{"formula": "CH3C(CH2)N adsorbed on Ni/Si-terminated NiSi(111)", "xc": "r²SCAN+rVV10//rev-vdW-DF2", "remark": "the same calculation in rev-vdW-DF2 missed its lab check", "formation energy E_f with respect to gaseous CH₄, NH₃ and H₂ [eV]": 1.93}
{"formula": "MeNH2 adsorbed on amorphous Al2O3 with 7.2 OH per nm²", "case": "coverage 0.90 per nm², intact", "xc": "RPBE-D3//r²SCAN+rVV10", "remark": "not checked against measurements; one small patch, and a learned potential made the glass; the surface is metastable, as it has a lower form", "E_ad (negative values indicate attraction to the surface) [eV]": -1.31}
{"formula": "C15 SrPt₂", "case": "r2SCAN structure", "xc": "LAK", "average Fermi velocity [×10⁵ m/s]": 5.23}
{"formula": "product complex of the gas-phase silylation Ru(EtCp)(dmpd) + SiH4 → Ru(EtCp)(SiH3) + Hdmpd", "case": "singlet; Hdmpd: 2,4-dimethyl-1,3-pentadiene, dmpd: 2,4-dimethylpentadienyl", "xc": "ωB97X-D3(BJ)", "entropy minus the summed entropies of the isolated reactants, all at 1 bar and 298 K [J/(mol K)]": -163.3, "C-Si distance (shortest additional bond between the two reactants) [Å]": 2.83, "C-Si Mayer bond order (shortest additional bond between the two reactants)": 0.14, "C-Si distance (longest additional bond between the two reactants) [Å]": 2.92, "C-Si Mayer bond order (longest additional bond between the two reactants)": 0.13, "net Hirshfeld charge on the first reactant moiety [e]": 0.14}
{"formula": "2H-MoTe₂", "case": "Si incorporated on the Mo sublattice (Si_Mo)", "xc": "DD-RSH-CAM", "trap level E_t − E_v (+/0) [eV]": 0.29, "trap depth E_c − E_t (+/0) [eV]": 0.85, "trap level E_t − E_v (0/−) [eV]": 0.59, "trap depth E_c − E_t (0/−) [eV]": 0.55}
{"formula": "monoclinic ordered Ga₀.₁₂₅Al₀.₈₇₅N", "sg": "Cm", "case": "Mo interstitial (Moᵢ), an ordered alloy", "xc": "r²SCAN with HSE06 band edges", "remark": "a lower state may be missing; the guest may have taken a host atom's site; less sure for a partly filled d or f shell; an unsure finite-size correction; the host's gap may be too narrow", "trap level E_t − E_v (5+/3+) [eV]": 0.77, "trap depth E_c − E_t (5+/3+) [eV]": 4.46}
{"formula": "aqueous cleavage of the Si-O bond of Si(OSi(OH)3)2F-OSi(OH)3 (a cluster model of SiO2) by acid hydrolysis with H3O⁺", "case": "3 further explicit waters, etchant at 1 mol/L, an alternative to the lowest path found, associative path", "xc": "ωB97M-V/C-PCM//B3LYP-D4", "remark": "this method missed its lab check; probably too high, as the hydronium must stay beside the bond", "activation free energy at 25 °C (largest rise from the reactants or any earlier minimum) [kJ/mol]": 91.4}
{"formula": "InGaZnO₄ (amorphous, low density, 5.24 g/cm³)", "case": "O atom (bonded to 1 In, 1 Ga and 1 Zn at 1.80 to 2.12 Å), defect-free, quenched sample 5", "xc": "LAK on r²SCAN geometries", "remark": "such values missed their lab check; a learned potential made the glass", "¹⁷O quadrupole coupling C_Q (eQV_zz/h) [MHz]": 5.09}
{"formula": "gaseous HfH2Cl⁺", "case": "singlet, cation of: chlorodihydridohafnium", "xc": "ωB97X-D3(BJ)", "harmonic wavenumber of normal mode 1 of 6 in order of increasing frequency [1/cm]": 409, "harmonic wavenumber of normal mode 2 of 6 in order of increasing frequency [1/cm]": 462, "harmonic wavenumber of normal mode 3 of 6 in order of increasing frequency [1/cm]": 481, "harmonic wavenumber of normal mode 4 of 6 in order of increasing frequency [1/cm]": 630, "harmonic wavenumber of normal mode 5 of 6 in order of increasing frequency [1/cm]": 1839, "harmonic wavenumber of normal mode 6 of 6 in order of increasing frequency [1/cm]": 1850}
{"formula": "amorphous MoO₃ with 4.1 × 10¹⁴ OH/cm² (model of Mo native oxide)", "case": "butanethiol adsorbed, 1.46 nm² cell", "xc": "HSE06-D3(BJ)//r²SCAN+rVV10", "remark": "not checked against measurements; one patch of a glass that a learned potential made", "molecular adsorption energy (negative if bound) [eV]": -0.83}
{"formula": "the second intermediate in the aqueous cleavage of the Si-O bond of Si(OH)2-O in the ring Si(OH)2O(SiH2O)2 (a cluster model of strained SiO2) by acid hydrolysis with H3O⁺", "case": "3 further explicit waters, etchant at 1 mol/L, associative path; at this point: adduct", "xc": "B3LYP-D4/C-PCM", "length of the Si–O bond to the leaving group [Å]": 1.996}
{"formula": "decomposition of surface-bound MoOCl₄ to surface-bound MoCl₄ and O on Mo(110) with 3.6 coadsorbed C₂H₅ per nm²", "case": "1.12 nm² cell", "xc": "harmonic transition-state theory on r²SCAN+rVV10//rev-vdW-DF2", "remark": "the same calculation in rev-vdW-DF2 missed its lab check on clean surfaces' barriers; the barrier may be too high, as the path starts above the reactants' lowest state; the layer rearranges into a higher form than its reference, and a lower one may exist; may be too fast, as any rise to the separated fragments isn't counted", "log10(reaction probability per collision from the gas) at 300 °C, site blocking by the layer ignored": 0.0}
{"formula": "zinc blende BP", "sg": "F4̄3m", "case": "Cl incorporated on the P sublattice (Cl_P), charge +2, no free-carrier scattering, 1e20 defects/cm³", "xc": "PBEsol (partly with r²SCAN force constants) + T-matrix and Boltzmann transport", "remark": "the same calculation in r2SCAN missed its lab check on dopants that give free carriers; from a small supercell, whose images affect the defect strongly", "κ_L (300 K, defect mass perturbation only) [W/(m K)]": 478, "κ_lat at room temperature with the defect modeled as a pure force-constant perturbation [W/(m K)]": 183}
{"formula": "freestanding Hf₀.₅Zr₀.₅O₂ membrane with (001) faces and 6 cation layers, derived from the polar oIII polymorph (Pca2_1)", "case": "polar axis c, Hf and Zr in alternate planes, in-plane lattice relaxed, with areas as cut, with 1 × (OH⁻ added on the positive face and H⁺ added on the negative face) per 26 Å² cell", "xc": "r²SCAN+rVV10", "remark": "not checked against measurements; sensitive to the arrangement of H; the k-mesh can miss a band edge", "electron affinity of the P+ face measured from the bulk E_C [eV]": 2.23, "electron affinity from the bulk CBM at the negative polar surface [eV]": 2.03}
{"formula": "an extra Cu atom in hydrogenated amorphous silicon carbonitride (SiCN:H) with 21% H", "case": "Fermi level at mid-gap", "xc": "r²SCAN+rVV10 on r²SCAN geometries", "remark": "not checked against measurements; the glass is a bond-switching model; charge or spin leaves the guest in some cells; the guest binds to a flaw of the glass in some cells", "equilibrium charge state [e]": 0.00}
{"formula": "rocksalt-structured Ga₀.₇₅Sc₀.₂₅N with substitutional Al at a cation fraction of 25%", "case": "stress-free, one quasi-random Ga24Sc12Al12N48 cell", "xc": "HSE06 on r²SCAN+rVV10 geometries", "remark": "the same calculation in r2SCAN+rVV10 missed its lab check", "total energy difference with respect to the wurtzite phase [meV per formula unit]": 424.1}